| Formula | Space group | Case | Method | Remark | Defect formation energy relative to the lowest-energy C site at the Ti-rich limit where a native defect becomes spontaneous [eV] | Defect formation energy relative to the lowest-energy C site at the Si-rich limit where a native defect becomes spontaneous [eV] | Relative formation energy of C (most stable site = 0) at chemical potentials midway between the two limits [eV] |
|---|---|---|---|---|---|---|---|
| orthorhombic titanium disilicide | Fddd, #70 | pair made of a carbon interstitial and a titanium-site vacancy, in a hole beside the vacant site, with a the shortest axis and c the longest | RPBE | not checked against measurements | 3.27 | 0.00 | 1.59 |